DFT results

compound, space group, system, theory, remark, theoretical band gap [eV]
HfNb2CN2, I4mm, -, DFT-HSE06, -, 0.00
Y₃ScAl₂N₆ (yttrium scandium aluminum nitride), C2/m, -, GW (G0W0 from r²SCAN), -, 1.40
Cs2InBiI6, R3, -, DFT-HSE06, doubtful, 1.31
Mn₅Cr₃Co₄Ge₄ (manganese chromium cobalt germanide), P-43m, -, DFT (LDA), doubtful, 0.00
intermetallic Sr₂PtAl(11-20) surface, R3m, 4.3 Å film, DFT-HSE06, -, 0.00
intermetallic Pd₂CuSn₄, R-3m, -, HSEsol, -, 0.00
Sc₂AlN₃ (scandium aluminum nitride), I4/mmm, -, GW (G0W0 from HSE06), -, 1.28
intermetallic Th₂Pd₂In(100) surface, P4/mbm, 15.6 Å film, DFT-HSE06, -, 0.00
intermetallic TaNbCo(110) surface, Fmmm, 8.5 Å film, DFT-HSE06, -, 0.00
potassium manganese chloride(101) surface, P4/mbm, 8.1 Å film, DFT-HSE06, not the ground state, 5.27
intermetallic Y₄PdCu₂Zn, -, "(11-20)-oriented film, about 7 Å thick ({110} on the underlying cubic axes), with Li for the outermost Cu", DFT-HSE06, -, 0.00
intermetallic Zr₂Sn₂FeNi, P42₁2, -, PBEsol+DMFT, -, 0.00